First-principles data

Formula, Space group, System, Method, Theoretical smallest direct gap [eV]
rhombohedral SnInSbTe4, R3m, "two-dimensional crystal, 1 ML", LDA, 0.634